GGA-PBE gives K<sub>2</sub>AgBi (space group No. 63) a Voigt–Reuss–Hill shear modulus of 7.92 GPa, an isotropic Young's modulus in the Voigt–Reuss–Hill (VRH) scheme of 20.32 GPa and a Poisson's ratio ν<sub>H</sub> in the Hill approximation of 0.282.

GGA-PBEsol gives ordered Al<sub>0.25</sub>In<sub>0.75</sub>P (space group No. 215) a Voigt–Reuss–Hill shear modulus of 35.19 GPa, an isotropic Young's modulus in the Voigt–Reuss–Hill (VRH) scheme of 90.87 GPa, an alloy formation enthalpy from the F-43m parent compounds AlP and InP of 7.243 meV per atom, a Poisson's ratio ν<sub>H</sub> in the Hill approximation of 0.291, an empirically predicted hardness H<sub>V</sub> of 5.313 GPa and an isotropic aggregate V<sub>P</sub> of 5.277 km/s.

SevenNet-l3i5+D3(BJ) (machine-learned potential) gives WMo3SeS5Te2 (space group Pm) a Voigt–Reuss–Hill shear modulus of 20.44 GPa, an isotropic Young's modulus in the Voigt–Reuss–Hill (VRH) scheme of 54.91 GPa, a maximum phonon frequency at Γ (simulation cell) of 438.2 cm-1, an alloy formation enthalpy from the Pm parent compounds WMo<sub>3</sub>Se<sub>6</sub>Te<sub>2</sub> and WMo<sub>3</sub>S<sub>6</sub>Te<sub>2</sub> of -0.621 meV per atom and a Poisson's ratio ν<sub>H</sub> in the Hill approximation of 0.343.

GGA-PBE gives Zr3InN4 (space group Pm-3m) a Voigt–Reuss–Hill shear modulus of 96.99 GPa, an isotropic Young's modulus in the Voigt–Reuss–Hill (VRH) scheme of 251.8 GPa, a maximum phonon frequency at Γ (simulation cell) of 441.3 cm-1, an alloy formation enthalpy from the Fm-3m parent compounds InN and ZrN of 119.7 meV per atom, a Poisson's ratio ν<sub>H</sub> in the Hill approximation of 0.298 and an isotropic aggregate V<sub>P</sub> of 6.762 km/s.

DFT-LDA predicts that zincblende SnC has a Voigt–Reuss–Hill shear modulus of 91.78 GPa, an isotropic Young's modulus in the Voigt–Reuss–Hill (VRH) scheme of 226.8 GPa, an elastic stiffness coefficient c<sub>11</sub> of 221.4 GPa, an elastic stiffness coefficient c<sub>12</sub> of 103.9 GPa, an elastic stiffness coefficient c<sub>44</sub> of 123.7 GPa and a maximum phonon frequency at Γ (simulation cell) of 644.9 cm-1.

SevenNet-l3i5 (machine-learned potential) gives ScAlO<sub>3</sub> (space group No. 148) a Voigt–Reuss–Hill shear modulus of 90.38 GPa, an isotropic Young's modulus in the Voigt–Reuss–Hill (VRH) scheme of 234.4 GPa, an elastic stiffness coefficient c<sub>11</sub> of 336.4 GPa, an elastic stiffness coefficient c<sub>12</sub> of 158.7 GPa, an elastic stiffness coefficient c<sub>13</sub> of 110.2 GPa and an elastic stiffness coefficient c<sub>33</sub> of 306.3 GPa. Experimentally, ScAlO3 (perovskite, Pnma) has a shear modulus of 140 GPa (isotropic aggregate).

SevenNet-0 (machine-learned potential) predicts that Nb<sub>2</sub>Cr<sub>2</sub>CN (space group No. 99) has a Voigt–Reuss–Hill shear modulus of 72.37 GPa, an isotropic Young's modulus in the Voigt–Reuss–Hill (VRH) scheme of 198.5 GPa, an elastic stiffness coefficient c<sub>11</sub> of 341.9 GPa, an elastic stiffness coefficient c<sub>12</sub> of 273.1 GPa, an elastic stiffness coefficient c<sub>13</sub> of 191.1 GPa and an elastic stiffness coefficient c<sub>33</sub> of 337.1 GPa.

GGA-PBE predicts that CuAu-ordered GaSb<sub>0.5</sub>As<sub>0.5</sub> has a Voigt–Reuss–Hill shear modulus of 32.46 GPa, an isotropic Young's modulus in the Voigt–Reuss–Hill (VRH) scheme of 80.42 GPa, an alloy formation enthalpy from the F-43m parent compounds GaSb and GaAs of 30.54 meV per atom, a Poisson's ratio ν<sub>H</sub> in the Hill approximation of 0.239, an isotropic aggregate V<sub>P</sub> of 4.263 km/s and a transverse sound velocity v<sub>t</sub> of the polycrystalline aggregate of 2.498 km/s.

r2SCAN meta-GGA gives K8SeS3 (space group Pm-3m) a Voigt–Reuss–Hill shear modulus of 9.52 GPa, an isotropic Young's modulus in the Voigt–Reuss–Hill (VRH) scheme of 24.59 GPa, an alloy formation enthalpy from the Fm-3m parent compounds K<sub>2</sub>Se and K<sub>2</sub>S of 2.372 meV per atom, a Poisson's ratio ν<sub>H</sub> in the Hill approximation of 0.291, an isotropic aggregate V<sub>P</sub> of 4.085 km/s and a transverse sound velocity v<sub>t</sub> of the polycrystalline aggregate of 2.216 km/s.

MACE-MPA-0 (machine-learned potential) predicts that RuCo2Ni2 (space group R-3m) has a Voigt–Reuss–Hill shear modulus of 111.4 GPa, an isotropic Young's modulus in the Voigt–Reuss–Hill (VRH) scheme of 285.9 GPa, an elastic stiffness coefficient c<sub>11</sub> of 404.8 GPa, an elastic stiffness coefficient c<sub>12</sub> of 166.2 GPa, an elastic stiffness coefficient c<sub>13</sub> of 111.8 GPa and an elastic stiffness coefficient c<sub>33</sub> of 391.4 GPa.

SevenNet-l3i5 (machine-learned potential) predicts that Fe<sub>2</sub>PdPt<sub>5</sub> (space group No. 69) has a Voigt–Reuss–Hill shear modulus of 43.17 GPa, an isotropic Young's modulus in the Voigt–Reuss–Hill (VRH) scheme of 122.0 GPa, a maximum phonon frequency at Γ (simulation cell) of 205.6 cm-1 and an alloy formation enthalpy from the Pmmm parent compounds FePd<sub>3</sub> and FePt<sub>3</sub> of -17.01 meV per atom.

GGA-PBE gives Li<sub>2</sub>AgSb (space group No. 63) a Voigt–Reuss–Hill shear modulus of 19.05 GPa and an isotropic Young's modulus in the Voigt–Reuss–Hill (VRH) scheme of 47.62 GPa.